crystal & space group & system & theory & remark & γ_surf [J/m²] \\
\hline
AuHg2 & P6_3/mmc & (11-21) slab & r2SCAN+rVV10 & perhaps lowered by a distortion & 0.45 \\
Hf5Pd16ScSi7 & P4/mmm & (100) slab & r2SCAN meta-GGA & - & 1.68 \\
W(N3)6 & P-3 & (01-11) surface & r2SCAN+rVV10 & perhaps lowered by a distortion & 0.13 \\
CaHfN2 & I4_1/amd & (100) slab & r2SCAN meta-GGA & - & 0.86 \\
BMn & Cmcm & (130) slab & GGA-PBEsol & - & 3.49 \\
Ga2O7Ti2 & P2_1/c & (011) slab & r2SCAN meta-GGA & - & 1.01 \\
As2HfMg & Pnnm & (011) slab & r2SCAN meta-GGA & - & 1.04 \\
Ba2AuO3 & Cmcm & (001) surface & r2SCAN+rVV10 & may be polar & 0.82 \\
Lu2RuAl & Fm-3m & (210) surface & r2SCAN meta-GGA & - & 1.46 \\
Ag2AlZr2 & P4/mbm & (221) slab & r2SCAN meta-GGA & - & 1.50 \\
Al7In5S18 & P1 & (001) slab & r2SCAN meta-GGA & perhaps lowered by a distortion & 0.56 \\
Ge4IrPt3 & P2_1/m & (001) slab & r2SCAN meta-GGA & - & 1.26 \\
lithium niobate-type GeMgO3 & - & (11-20) slab & r2SCAN meta-GGA & - & 1.52 \\
Mg3MoO6 & R3 & (10-14) slab & r2SCAN meta-GGA & may be polar & 1.18 \\
BaBeCa7Mn15P16 & Cm & (10-2) slab & r2SCAN meta-GGA & - & 0.68 \\
NiO6Si2Zn & C2/c & (110) slab & r2SCAN+U & - & 1.05 \\
NaSe2Si & P2/c & (100) slab & r2SCAN+rVV10 & - & 0.32 \\
BaHf2O6Pb & Fm-3m & (110) slab & r2SCAN meta-GGA & - & 1.32 \\
Br4CdPb & P2/c & (100) slab & r2SCAN+rVV10 & - & 0.09 \\
pyrochlore Lu2O7Ti2 & - & (331) slab & r2SCAN meta-GGA & - & 1.29 \\
Zn2PI & Pna21 & (100) surface & r2SCAN+rVV10 & - & 0.51 \\
YZn2 & Imma & (031) slab & r2SCAN meta-GGA & perhaps lowered by a distortion & 1.33 \\
LiMg11Zn4Te16 & I-42m & (321) surface & r2SCAN meta-GGA & - & 0.45 \\
CSTa2 & P-3m1 & (0001) slab & r2SCAN meta-GGA & - & 0.04 \\
Rb11Hg(COS)(OCN)11 & P1 & (001) surface & r2SCAN meta-GGA & may be polar & 0.30 \\
AgCoSbTe3 & P2_1 & (100) slab, spin-paired calculation & r2SCAN+rVV10 & - & 0.61 \\
bismite (Bi2O3) & - & (010) slab & r2SCAN meta-GGA & - & 0.29 \\
Ca7MgO16Zn8 & P1 & (01-2) slab & r2SCAN meta-GGA & - & 1.10 \\
Mn4Rh6O19 & P-1 & (012) surface & r2SCAN meta-GGA & - & 1.52 \\
Ir8Pt2Be3Ga7 & P4mm & (100) surface & r2SCAN meta-GGA & - & 1.58 \\
CGa3Ta2Zr3 & P6_3/mcm & (21-30) slab & GGA-PBEsol & - & 2.22 \\
ErNi4P2 & P42/mnm & (211) surface, no spin & r2SCAN meta-GGA & - & 1.67 \\